Simulation summary

We ran r2SCAN + spin-orbit coupling on KCuFeCl5 (C2/c) and found that its orbital moment μ_L of Cu for spins parallel to [0.22 0 1] is 0.020 Bohr magnetons, its orbital moment μ_L of Fe for spins parallel to [0.22 0 1] is 0.053 Bohr magnetons, its μ_orb of Cu (spins ∥ b) is 0.028 Bohr magnetons and its μ_orb of Fe (spins ∥ b) is 0.044 Bohr magnetons.